Computed values

zinc-blende mercury(II) telluride | DFT (r2SCAN) (remark: doubtful: the k-mesh, or the interpolation on it, may be too coarse) | longitudinal sound speed in the polycrystalline material: 2.635 km s⁻¹ | S-wave velocity of the polycrystalline material: 1.136 km s⁻¹ | θ_D from elastic constants: 116.3 K [experimental value: longitudinal speed of sound 2.76 km/s (298 K), Debye temperature 142 K (sphalerite, 0 K)]
ordered Si0.625Ge0.375 in P-43m | DFT-PBE | D_calc: 3.452 g/cm^3 | ⟨d_NN⟩: 2.396 Å | unit cell dimension a: 5.565 Å | avg. distance from Ge to its 4 NNs: 2.419 Å | avg. distance from Si to its 4 NNs: 2.404 Å
rock-salt magnesium monosulfide, (0 0 1) surface, 7.8 Å thick layer | RPBE+D3 | surface energy γ: 0.68 J m⁻²
NiIn2 in I4/mcm, (101) surface, 4.2 Å film | DFT-PBE | work function φ: 4.08 eV
NaCl-type lithium hydride, Li-site Co, on 1 of 27 sublattice sites | DFT-PBE | net μ_spin per cell: 2 Bohr magnetons | highest spin moment of any atom: 1.485 Bohr magnetons
InAlMgO4 in R3m | DFT-PBEsol | mean atomic volume: 11.2 Å³ per atom
Zr2Sn2S7Se in P3m1, Sn-site Sb (site 1 of 2), 25% Sb doping | HSEsol (remark: doubtful: the moment doesn't fit the electron count, so bands are partly filled on this k-mesh) | computed HOMO-LUMO gap: 0.000 eV | net μ_spin per cell: 0.625 Bohr magnetons | highest spin moment of any atom: 0.153 Bohr magnetons
rutile magnesium difluoride in P42/mnm, neutral F vacancy, biaxial ε_∥ = -2.4% on (001), 24 atoms/cell | DFT-PBEsol | mean radial displacement of the defect's first coordination shell (positive outward): -0.008 Å | largest displacement of a host atom: 0.033 Å